Computed values

monolayer SnTe (SnS type), at -1% biaxial strain, relaxed from a polar start | DFT-r2SCAN (remark: not checked against measurements) | lattice constant along the armchair axis: 4.643 Å | lattice constant along the zigzag axis: 4.460 Å | thickness between its outer atomic planes: 3.04 Å | polar displacement of the metals along the armchair axis: 0.242 Å | in-plane 2D polarization: 247 pC/m | effective charge of a metal atom over its polar displacement: 6.6 e